Simulation summary

crystal; case; functional; remark; result
(-111)-oriented monoclinic HfO2 with a hydroxylated surface holding 2.3 terminal OH, 2.3 bridged OH and 2.3 H2O per square nanometre; "surface O atom (bonded to 3 Hf, and to Zn of the adsorbate; 1.9 Å below the adsorbate-free surface's top heavy atom) beside the adsorbed product of the step O-H* + ZnEt2 → O-ZnEt* + C2H6, coverage 0.76 × 10¹⁴ cm⁻²"; r2SCAN+rVV10; the product may have lower forms; "shortest O–Hf bond 2.09 Å; length of the longest oxygen–hafnium bond 2.26 Å; O(surface)-Zn(adsorbate) bond distance 2.27 Å"
clean (110)-oriented InP surface; "surface In atom (bonded to 3 P, and to C of the adsorbate; level with the adsorbate-free surface's top heavy atom) beside the adsorbed product of the step ZnEt2 → ZnEt* + Et*, coverage 0.68 × 10¹⁴ cm⁻²"; r2SCAN ΔSCF on r2SCAN+rVV10 geometries; "its lab check passed, but had no case like this; the product may have lower forms"; "In 3d5/2 binding energy shift relative to the substrate peak -0.33 eV; In 3d5/2 XPS shift due to initial-state effects, measured from the substrate's own peak -0.59 eV; final-state contribution to the In 3d5/2 core-level shift relative to the substrate peak 0.26 eV"